* clean Pt(111) vs. amorphous SiO2 with 4.1 OH/nm², initial uptake of (cyclopentadienyl)tris(dimethylamido)hafnium with no inhibitor, precursor pressure of 10 Pa: transition-state theory on optB88-vdW//r2SCAN+rVV10 (no better than guessing on published processes) (remark: r2SCAN+rVV10 missed its lab check on sticking probabilities; first steps on ideal surfaces, not a film's selectivity; one patch of a glass that a learned potential made; the slab has a lower form; this approach missed its lab check on selectivity; uptake on Pt(111) may be too high) log10 of the relative uptake rate on Pt(111) versus SiO2 at 150 °C 0.0, log10 of the relative uptake rate on Pt(111) versus SiO2 at 250 °C 0.0, log10 of the relative uptake rate on Pt(111) versus SiO2 at 350 °C 0.0